Simulation summary

Crystal  Space group  System  Functional  Result
La₃CBi  No. 221  -  r2SCAN+rVV10, harmonic  lowest Γ-point optical phonon frequency (r2SCAN, negative if imaginary) 76 cm^-1; highest q = 0 phonon frequency from the analytic part of the r2SCAN dynamical matrix 260 cm^-1; min. cell-doubling phonon freq. (r2SCAN, imaginary as negative) -21 cm^-1; r2SCAN most negative phonon frequency (0 if no imaginary modes) -21 cm^-1; upper limit of the r2SCAN phonon spectrum 373 cm^-1
Y₅TaN₆  No. 12  -  r2SCAN, harmonic  lowest Γ-point optical phonon frequency (r2SCAN, negative if imaginary) 114 cm^-1; highest q = 0 phonon frequency from the analytic part of the r2SCAN dynamical matrix 574 cm^-1; min. cell-doubling phonon freq. (r2SCAN, imaginary as negative) 81 cm^-1; r2SCAN most negative phonon frequency (0 if no imaginary modes) 0 cm^-1; upper limit of the r2SCAN phonon spectrum 574 cm^-1; r²SCAN mean phonon frequency 308 cm^-1
Zr₂AuC  No. 194  -  r2SCAN, harmonic  lowest Γ-point optical phonon frequency (r2SCAN, negative if imaginary) 38 cm^-1; highest q = 0 phonon frequency from the analytic part of the r2SCAN dynamical matrix 507 cm^-1; min. cell-doubling phonon freq. (r2SCAN, imaginary as negative) 23 cm^-1; r2SCAN most negative phonon frequency (0 if no imaginary modes) 0 cm^-1; upper limit of the r2SCAN phonon spectrum 558 cm^-1; r²SCAN mean phonon frequency 232 cm^-1
KNaBa₇Al₁₂O₂₄Te  No. 160  -  r2SCAN, harmonic  lowest Γ-point optical phonon frequency (r2SCAN, negative if imaginary) 19 cm^-1; highest q = 0 phonon frequency from the analytic part of the r2SCAN dynamical matrix 953 cm^-1; min. cell-doubling phonon freq. (r2SCAN, imaginary as negative) 21 cm^-1; r2SCAN most negative phonon frequency (0 if no imaginary modes) 0 cm^-1; upper limit of the r2SCAN phonon spectrum 954 cm^-1; r²SCAN mean phonon frequency 388 cm^-1
Li₁₀Lu₁₀O₁₉  No. 5  -  r2SCAN, harmonic  lowest Γ-point optical phonon frequency (r2SCAN, negative if imaginary) 77 cm^-1; highest q = 0 phonon frequency from the analytic part of the r2SCAN dynamical matrix 663 cm^-1; min. cell-doubling phonon freq. (r2SCAN, imaginary as negative) 47 cm^-1; r2SCAN most negative phonon frequency (0 if no imaginary modes) 0 cm^-1; upper limit of the r2SCAN phonon spectrum 684 cm^-1; r²SCAN mean phonon frequency 296 cm^-1
Sc₉Co₄Ga₂Si  No. 123  -  r2SCAN, harmonic  lowest Γ-point optical phonon frequency (r2SCAN, negative if imaginary) 86 cm^-1; highest q = 0 phonon frequency from the analytic part of the r2SCAN dynamical matrix 287 cm^-1; min. cell-doubling phonon freq. (r2SCAN, imaginary as negative) 37 cm^-1; r2SCAN most negative phonon frequency (0 if no imaginary modes) 0 cm^-1; upper limit of the r2SCAN phonon spectrum 294 cm^-1; r²SCAN mean phonon frequency 178 cm^-1
HgBe2Te3  Pmn21  -  r2SCAN+rVV10, harmonic  lowest Γ-point optical phonon frequency (r2SCAN, negative if imaginary) 14 cm^-1; highest q = 0 phonon frequency from the analytic part of the r2SCAN dynamical matrix 491 cm^-1; min. cell-doubling phonon freq. (r2SCAN, imaginary as negative) 10 cm^-1; r2SCAN most negative phonon frequency (0 if no imaginary modes) 0 cm^-1; upper limit of the r2SCAN phonon spectrum 492 cm^-1; r²SCAN mean phonon frequency 207 cm^-1
ZnTa2O6  R3  -  r2SCAN, harmonic  lowest Γ-point optical phonon frequency (r2SCAN, negative if imaginary) 98 cm^-1; highest q = 0 phonon frequency from the analytic part of the r2SCAN dynamical matrix 937 cm^-1; min. cell-doubling phonon freq. (r2SCAN, imaginary as negative) 59 cm^-1; r2SCAN most negative phonon frequency (0 if no imaginary modes) 0 cm^-1; upper limit of the r2SCAN phonon spectrum 955 cm^-1; r²SCAN mean phonon frequency 355 cm^-1
CaLa₂SnO₆  No. 148  -  r2SCAN, harmonic  lowest Γ-point optical phonon frequency (r2SCAN, negative if imaginary) 90 cm^-1; highest q = 0 phonon frequency from the analytic part of the r2SCAN dynamical matrix 649 cm^-1; min. cell-doubling phonon freq. (r2SCAN, imaginary as negative) 46 cm^-1; r2SCAN most negative phonon frequency (0 if no imaginary modes) 0 cm^-1; upper limit of the r2SCAN phonon spectrum 659 cm^-1; r²SCAN mean phonon frequency 298 cm^-1
Ta₃Ru  No. 129  -  r2SCAN, harmonic  lowest Γ-point optical phonon frequency (r2SCAN, negative if imaginary) 61 cm^-1; highest q = 0 phonon frequency from the analytic part of the r2SCAN dynamical matrix 206 cm^-1; min. cell-doubling phonon freq. (r2SCAN, imaginary as negative) 32 cm^-1; r2SCAN most negative phonon frequency (0 if no imaginary modes) 0 cm^-1; upper limit of the r2SCAN phonon spectrum 209 cm^-1; r²SCAN mean phonon frequency 150 cm^-1
Ti₃N₄  No. 176  -  r2SCAN, harmonic  lowest Γ-point optical phonon frequency (r2SCAN, negative if imaginary) -102 cm^-1; highest q = 0 phonon frequency from the analytic part of the r2SCAN dynamical matrix 838 cm^-1; min. cell-doubling phonon freq. (r2SCAN, imaginary as negative) -39 cm^-1; r2SCAN most negative phonon frequency (0 if no imaginary modes) -102 cm^-1; upper limit of the r2SCAN phonon spectrum 868 cm^-1
BaLaPd₄GeSi₃  No. 123  -  r2SCAN, harmonic  lowest Γ-point optical phonon frequency (r2SCAN, negative if imaginary) 71 cm^-1; highest q = 0 phonon frequency from the analytic part of the r2SCAN dynamical matrix 345 cm^-1; min. cell-doubling phonon freq. (r2SCAN, imaginary as negative) 14 cm^-1; r2SCAN most negative phonon frequency (0 if no imaginary modes) 0 cm^-1; upper limit of the r2SCAN phonon spectrum 345 cm^-1; r²SCAN mean phonon frequency 153 cm^-1
Y2WO6  P42/mnm  -  r2SCAN, harmonic  lowest Γ-point optical phonon frequency (r2SCAN, negative if imaginary) 71 cm^-1; highest q = 0 phonon frequency from the analytic part of the r2SCAN dynamical matrix 842 cm^-1; min. cell-doubling phonon freq. (r2SCAN, imaginary as negative) 22 cm^-1; r2SCAN most negative phonon frequency (0 if no imaginary modes) 0 cm^-1; upper limit of the r2SCAN phonon spectrum 842 cm^-1; r²SCAN mean phonon frequency 346 cm^-1
TaPd₂  No. 139  -  r2SCAN, harmonic  lowest Γ-point optical phonon frequency (r2SCAN, negative if imaginary) 127 cm^-1; highest q = 0 phonon frequency from the analytic part of the r2SCAN dynamical matrix 219 cm^-1; min. cell-doubling phonon freq. (r2SCAN, imaginary as negative) 17 cm^-1; r2SCAN most negative phonon frequency (0 if no imaginary modes) 0 cm^-1; upper limit of the r2SCAN phonon spectrum 228 cm^-1; r²SCAN mean phonon frequency 133 cm^-1
NASICON-type NaTi₂(AsO₄)₃  -  -  r2SCAN, harmonic  lowest Γ-point optical phonon frequency (r2SCAN, negative if imaginary) -22 cm^-1; highest q = 0 phonon frequency from the analytic part of the r2SCAN dynamical matrix 1016 cm^-1; min. cell-doubling phonon freq. (r2SCAN, imaginary as negative) 34 cm^-1; r2SCAN most negative phonon frequency (0 if no imaginary modes) -22 cm^-1; upper limit of the r2SCAN phonon spectrum 1041 cm^-1
Ca₃Cu₁₂MgO₁₆  No. 202  element: Mg  r2SCAN, harmonic  lowest Γ-point optical phonon frequency (r2SCAN, negative if imaginary) 124 cm^-1; highest q = 0 phonon frequency from the analytic part of the r2SCAN dynamical matrix 565 cm^-1; min. cell-doubling phonon freq. (r2SCAN, imaginary as negative) 59 cm^-1; r2SCAN most negative phonon frequency (0 if no imaginary modes) 0 cm^-1; upper limit of the r2SCAN phonon spectrum 580 cm^-1; r²SCAN mean phonon frequency 320 cm^-1